Simulation summary

We ran DFT-r2SCAN on a Ga atom (neighbours O at 1.81, 1.85, 1.86 and 1.87 Å; nearest metal Zn at 2.99 Å; 2.36 Å from the defect) at interstitial H (charge +1; as a hydroxyl; nearest metals Ga at 2.4 Å, Zn at 2.4 Å, In at 3.1 Å, Ga at 3.3 Å and Ga at 3.3 Å) in reduced-density amorphous InGaZnO4 (ρ = 5.24 g cm⁻³) (remark: not checked against measurements; a learned potential made the glass; without the cell's charged background, about 0.2 eV higher per unit of positive charge; with the core hole its sign may differ) and found that its initial-state Ga 1s binding-energy shift (relative to its element's mean in the defect-free film) is -0.10 eV and its initial-state Ga 1s binding-energy shift (relative to the same atom without the defect) is 0.34 eV.